Calculated properties

* orthorhombic Ge2N2O (#36), neutral vacant O site, relative to the pure elements, supercell of 30 atoms: SevenNet-l3i5 (machine-learned potential) E_form 3.35 eV
* orthorhombic CLi (#71): HSE06@PBE calculated band gap 4.57 eV